First-principles data

Calculations on a free-standing (100) film of 8 cation layers cut from antipolar orthorhombic (Pbca) HfO2 (indexed on a 10.0 × 5.2 × 5.0 Å cell, bare) with HSE06 on r2SCAN+rVV10 geometries (remark: this method missed its lab check; the k-mesh can miss a band edge) yield an ionisation energy (from the bulk band edge, mean of both faces) of 8.72 eV.
With one-shot HSE06 on r2SCAN+rVV10 orbitals and geometries, we obtain for a vacuum-separated Hf0.5Zr0.5O2 (110) slab containing 16 cation layers and constructed from the monoclinic structure (space group P21/c) (interleaved Hf and Zr atomic planes, adsorbate-free) (remark: not checked against measurements; the k-mesh can miss a band edge) an ionisation energy (face with the higher vacuum level) of 6.72 eV, an ionisation energy (face with the lower vacuum level) of 6.55 eV, an electron affinity (face with the higher vacuum level) of 1.61 eV, an electron affinity (face with the lower vacuum level) of 1.45 eV and a calculated band gap (counting any surface states) of 5.1 eV.
Calculations on a free-standing (100) film of 5 cation layers cut from non-polar orthorhombic (Pbcn) ZrO2 (indexed on a 5.0 × 5.6 × 5.2 Å cell, bare) with HSE06 on r2SCAN+rVV10 geometries (remark: this method missed its lab check; the Pbcn crystal isn't quite a minimum; it may have no barrier to the lower form; only metastable; the k-mesh can miss a band edge) yield an ionisation energy (from the bulk band edge, mean of both faces) of 8.67 eV.
With r2SCAN+rVV10, we obtain for a free-standing (10-10) film of 6 cation layers cut from wurtzite (P63mc) ZnO (2×1 cell, with 1 × (O added as a peroxide) on each face per 34 Å² cell) (remark: the same calculation in HSE06 missed its lab check; the k-mesh can miss a band edge) an ionisation energy (from the bulk band edge, mean of both faces) of 7.21 eV.
Calculations on a freestanding (001)-oriented ZrO2 thin film 6 cation layers thick, cut from the ferroelectric orthorhombic Pca2_1 phase (c as the polar axis, (1×2) cell, adsorbates: 2 OH⁻ (positive face) and 2 H⁺ (negative face), defects per 53 Å² cell: 1 Sr_Zr and 1 V_O, dopant site: outermost cation layer at the negative polar face) with r2SCAN+rVV10 (remark: not checked against measurements; sensitive to the arrangement of H; the k-mesh can miss a band edge) yield an ionisation energy (polarization's positive face) of 6.67 eV, an ionisation energy (polarization's negative face) of 6.52 eV, an electron affinity (polarization's positive face) of 2.66 eV, an electron affinity (polarization's negative face) of 2.51 eV and a calculated band gap (counting any surface states) of 4.0 eV.
With r2SCAN+rVV10, we obtain for free-standing α-Al2O3 in the corundum structure (R-3c, (10-10) slab, thickness = 8 cation layers) (indexing cell: 4.8 × 4.8 × 13.0 Å, adsorbates: none) (remark: the same calculation in HSE06 missed its lab check; the k-mesh can miss a band edge) an ionisation energy (from the bulk band edge, mean of both faces) of 7.94 eV.
Calculations on a (0001)-cut slab of B4 (wurtzite, P63mc) AlN with 3 cationic layers and vacuum on both sides (2 by 2 cell, the positive face taking up 3 F⁻ and the negative face the same number of H⁺ for every 33 Å²) with HSE06 on r2SCAN+rVV10 geometries (remark: this method missed its lab check; sensitive to the arrangement of H; the k-mesh can miss a band edge) yield an ionisation energy (from the bulk band edge, polarization's positive face) of 9.87 eV and an ionisation energy (from the bulk band edge, polarization's negative face) of 5.05 eV.
Calculations on a free-standing (110) film of 10 cation layers cut from rock salt (Fm-3m) MgO (2×2 cell, with 1 H2O taken up on each face per 50 Å² cell) with r2SCAN+rVV10 (remark: not checked against measurements; sensitive to the arrangement of H; the k-mesh can miss a band edge) yield an ionisation energy (mean of both faces) of 4.90 eV, an electron affinity (mean of both faces) of 1.81 eV and a calculated band gap (counting any surface states) of 3.1 eV.